DFT results

| Compound | Space group | System | Method | Result |
|---|---|---|---|---|
| Ta4Ir | I4/m, No. 87 | - | AM05 | average DOS within approximately ±0.2 eV of the Fermi level 0.591 states/eV per atom |
| C2H12Ga2N2 | P21/c, No. 14 | pressure: 4 GPa | HSE06+D3(BJ) | mean atomic volume 7.7 Å³ per atom |
| CrAl | Fd-3m, No. 227 | under biaxial strain of -1.5% in the (110) plane | PBEsol+SOC | magnetization M 0.00 μB/atom |
| In2Ga3Al3P8 | P3m1, No. 156 | - | DFT-PBEsol | electron effective mass 0.19 m_e |